First-principles data

## Rh (Fm3̄m, #225), antimony diffusion via vacancies, Rh-site substitutional–vacancy pair, vacancy also on the Rh site
PBEsol on r2SCAN geometries results
remark: the same calculation in r2SCAN missed its lab check on differences between solutes
diffusion activation energy at the equilibrium vacancy concentration: 3.76 eV
Q at fixed vacancy concentration: 1.59 eV

## β-Si₃N₄(0001) substrate with reactive-site densities of 6.0 NH₂/nm² and 6.0 NH/nm², reaction N-SiH2(NEt2)* + NH2 → N-SiH2(NH2)* + NEt2 (ligand's substitution by a radical; following N-H* + SiH2(NEt2)2 → N-SiH2(NEt2)* + HNEt2; the grafted Si is bonded to one NH of the surface), surface supercell of 1.50 nm²
rev-vdW-DF2//r2SCAN+rVV10 results
remark: not checked against measurements; the surface has already gained unpaired spins
precursor-state adsorption energy before reaction (negative = bound): -0.63 eV

## surface reaction Al(CH₂CHCH₂)(N(CH₃)₂)(ads) → Al(CH₂CHCH₂)(ads) + N(CH₃)₂(ads) on NiAl(100) with Al termination
RPBE//rev-vdW-DF2 results
remark: this method puts whole depositions too far uphill
energy change of the surface reaction, each species adsorbed on its own: 0.03 eV

## amorphous 2:1:3 indium-gallium-zinc oxide, O atom (bonded to 2 In and 1 Ga at 1.87 to 2.12 Å), no defects, quench #4
HSE06 on r2SCAN geometries results
remark: such values missed their lab check; a learned potential made the glass; the sign means little, as η is near 1
¹⁷O quadrupolar coupling constant C_Q: 5.44 MHz

## m-HfO₂, Ca_Hf-Zr_Hf associate, charge -1, spin 1/2, about C1 symmetry, nucleus: Hf with 7 O at 2.03 to 2.34 Å, 2.04 Å from the atom with the most spin
r2SCAN on HSE06 geometries results
remark: this charge is never the stable one
net unpaired spin inside the atomic Voronoi polyhedron: -0.014 electrons

## the gas-phase silylation Ga(CH3)3 + Si2Cl6 → Ga(SiCl3)(CH3)2 + SiCl3CH3
PBE0-D3(BJ)//ωB97X-D3(BJ) results
remark: not checked against measurements
298 K reaction enthalpy: -56.8 kJ/mol

## amorphous 1:4:1 indium-gallium-zinc oxide, O atom (bonded to 2 Ga and 1 Zn; 2.48 Å from the defect) at an O vacancy holding two H (charge 0; as two H on metals; the missing O was bonded to 2 Ga and 1 Zn; nearest metals Ga at 1.8 Å, Ga at 2.4 Å, Zn at 2.6 Å, Ga at 3.0 Å and Ga at 3.6 Å)
HSE06 on r2SCAN geometries results
remark: such values missed their lab check; a learned potential made the glass; includes a lasting rearrangement of the glass
¹⁷O quadrupolar coupling constant C_Q: 4.17 MHz

## CH₃CHOH(ads) on Ir(111) with an initial acetylacetonate coverage of 3.1 per nm², 1.61 nm² cell, acac: acetylacetonate
optB88-vdW//rev-vdW-DF2 results
remark: the same calculation in rev-vdW-DF2 missed its lab check on clean surfaces; the layer rearranges into a higher form than its reference, and a lower one may exist; the layer has a lower arrangement that the search missed; the search may have missed a lower arrangement of the layer
reaction energy to form it from the gases CH₄, H₂O and H₂: 1.88 eV

## gaseous B(NMe2), name: (dimethylamido)boron
binary-encounter-Bethe (BEB) theory on G0W0 levels//ωB97X-D3(BJ) results
remark: not checked against measurements
10 eV total electron ionisation (EI) cross-section: 0.281 Å²
12 eV total electron ionisation (EI) cross-section: 0.851 Å²
15 eV total electron ionisation (EI) cross-section: 1.74 Å²
20 eV total electron ionisation (EI) cross-section: 3.83 Å²
30 eV total electron ionisation (EI) cross-section: 7.00 Å²
50 eV total electron ionisation (EI) cross-section: 9.58 Å²

## loss of one I atom from adsorbed MoO₂I₂ to the Mo(110) surface, leaving MoO₂I* and I*, at a zinc precoverage of 14.3 atoms per nm², A = 1.12 nm²
r2SCAN+rVV10//rev-vdW-DF2 results
remark: the same calculation in rev-vdW-DF2 missed its lab check on clean surfaces' barriers
apparent activation barrier, referenced to the gas-phase reactant: -2.18 eV
transition-state destabilization relative to the clean surface, both energies referenced to the gas (positive = less stable): 4.44 eV

## GeSe₂ in non-crystalline form, one triplet O2 molecule
transition-state theory on PBE0-D3(BJ) on r2SCAN+rVV10 geometries results
remark: not checked against measurements; a learned potential made the glass; the search can miss sites where the gas takes an electron or reacts; uncertain by an order of magnitude or more; a real film may be far more permeable; in some cells the top is approximate, as no saddle converged
median log10 gas permeability over 5 cells (mol·m⁻¹·s⁻¹·Pa⁻¹, dilute limit, 25 °C): -24.0
median log10 gas permeability over 5 cells (mol·m⁻¹·s⁻¹·Pa⁻¹, dilute limit, 200 °C): -20.5
median log10 gas permeability over 5 cells (mol·m⁻¹·s⁻¹·Pa⁻¹, dilute limit, 400 °C): -18.7

## 2H-WSe₂:F (P63/mmc, [F] = 3.2×10²⁰ cm⁻³, 1% of Se sites), bulk vdW solid, neutral dopant array, undoped-host lattice parameters from r2SCAN+rVV10, site point group m, SOC off
r2SCAN on r2SCAN+rVV10 geometries results
remark: not checked against measurements; another form is close in energy, and other methods may prefer it
theoretical majority-spin in-gap impurity band centroid above the valence band edge: 0.38 eV
theoretical in-gap impurity band minimum above the VBM (majority spin): 0.37 eV
theoretical energy from the top of the valence band to the top of the majority-spin impurity band within the bandgap: 0.38 eV
filling fraction of the dopant-induced majority-spin band in the gap: 100 %
F-projected weight of the in-gap impurity band (majority spin): 6 %
contribution of the atoms neighboring F to the majority-spin in-gap impurity band: 62 %

## hydroxylated m-ZrO₂(001) (7.5 μ-OH per nm²), band of the O-H stretch of hydrogen-bonded OH bonded to two Zr (3 modes per cell) at the reacting site before the step O-H* + MoO2Cl2 → O-MoO2Cl* + HCl, simulation cell of 1.1 nm²
DFT (PBEsol) results
remark: not checked against measurements
out-of-plane IR intensity per cell: 7.9 km/mol

## amorphous 3:2:1 indium-gallium-zinc oxide, O atom (bonded to 2 Ga and 1 Zn; 3.37 Å from the defect) at an O vacancy holding one H (charge -1; as H on metal; the missing O was bonded to 1 In, 2 Ga and 1 Zn; nearest metals Ga at 1.8 Å, In at 1.9 Å, Ga at 2.3 Å, Zn at 2.3 Å and Ga at 3.5 Å)
HSE06 on r2SCAN geometries results
remark: such values missed their lab check; a learned potential made the glass; metals trap two of the electrons, and in HSE06 such forms are almost never as stable as charge +1
¹⁷O quadrupolar coupling constant C_Q: 4.72 MHz

## SiH₄ adsorbate on delta-Ni₂Si(100) indexed with b < a < c, Ni termination, precovered with Si at 13.4 nm⁻², A = 1.05 nm²
rev-vdW-DF2 results
remark: this method missed its lab check on clean surfaces; it binds differently on the clean surface
ΔE_ads relative to the clean surface (positive = weaker adsorption): 1.41 eV

## α-quartz GeO₂ (P3₁21, #152), Al_Ge-Hᵢ associate, charge 0, C1 symmetry, local vibrational mode: the 3rd highest of 6, in a phonon gap
HSE06 at r2SCAN's lattice results
remark: its lab check passed, but had no case like this
mode frequency (harmonic): 680 1/cm